{"compound": "tetragonal NbW₂Ge₂Si₄", "space_group": "No. 107", "method": "MACE-MPA-0 (machine-learned potential)", "remark": "without LO-TO splitting", "highest zone-center phonon frequency [cm-1]": 403}
{"compound": "CaTa2O6", "space_group": "C2/m", "system": "(010) surface, 3.8 Å film", "measured": "bulk CaTa2O6 (phase not stated): band gap = 4.0 eV", "method": "PBEsol", "calculated band gap [eV]": 3.38}
{"compound": "monoclinic Ag₄SiSe₄", "space_group": "No. 8", "system": "(0 1 0) facet, 17.6 Å film", "method": "HISS", "calculated band gap [eV]": 0.96}
{"compound": "tetragonal PdNiP", "space_group": "No. 129", "method": "PBEsol", "density of states within about 0.2 eV of the Fermi level [states/eV per atom]": 0.654}
{"compound": "ZrAuIn", "space_group": "P63/mmc", "system": "(11-20) surface, 4.8 Å film", "method": "BLYP", "remark": "doubtful", "work function [eV]": 3.61}
{"compound": "V2CS", "space_group": "R-3m", "method": "r2SCAN", "bulk modulus [GPa]": 193}
{"compound": "orthorhombic Ca₂AuGa", "space_group": "No. 38", "system": "(0 1 0) facet, 4.1 Å film", "method": "PBEsol", "remark": "doubtful", "density of states within about 0.2 eV of the Fermi level [states/eV per atom]": 0.676}
{"compound": "rhombohedral TiIr₃O₈", "space_group": "No. 148", "system": "chlorine at the oxygen position (Cl_{O}) (next to 3 Ir), 1 in 16", "method": "optB88-vdW", "density of states within about 0.4 eV of the Fermi level [states/eV per atom]": 0.492}
{"compound": "zinc-blende CdTe", "system": "hafnium at the cadmium position (Hf_{Cd}), 1 in 16", "method": "LDA", "remark": "doubtful: the moment doesn't fit the electron count, so bands are partly filled on this k-mesh", "net spin moment of the cell [μB]": 1.75, "largest spin moment on one atom [μB]": 0.670}
{"compound": "monoclinic KGdPdO₃", "space_group": "No. 12", "system": "neutral oxygen vacancy (V_{O}) (next to 1 Pd), 36-atom cell, from the pure elements", "method": "HSE06", "remark": "doubtful: it includes the strain energy of another functional's geometry", "formation energy [eV]": 3.27}
{"compound": "tetragonal HfCuGe₂", "space_group": "No. 129", "system": "(1 0 1) facet, 10.4 Å film", "method": "MS-B86bl", "remark": "doubtful: it includes the strain energy of another functional's geometry", "surface energy [J/m2]": 1.68}
{"compound": "Zr3Te", "space_group": "P4/mmm", "method": "SCAN+rVV10", "remark": "doubtful: it includes the strain energy of another functional's geometry", "formation energy [eV/atom]": -0.49}
{"compound": "Ga2AlN2As", "space_group": "Imm2", "system": "In substituting for Al, 1 in 5", "method": "HSE06", "remark": "doubtful: it includes the strain energy of another functional's geometry", "substitution energy [eV]": 1.79}
{"compound": "FeGeO3 clinopyroxene", "space_group": "C2/c", "method": "r2SCAN", "shortest distance between two atoms [Å]": 1.726}
{"compound": "Y2ScGa6", "space_group": "P6/mmm", "system": "(10-10) surface, 12.7 Å film", "method": "LDA", "density of states within about 0.2 eV of the Fermi level [states/eV per atom]": 0.536}
{"compound": "tetragonal MoSi₇C₈", "space_group": "No. 119", "system": "boron at the silicon position (B_{Si}) (site 1 of 2), 1 in 14", "method": "LDA", "remark": "doubtful: it includes the strain energy of another functional's geometry", "substitution energy [eV]": 0.70}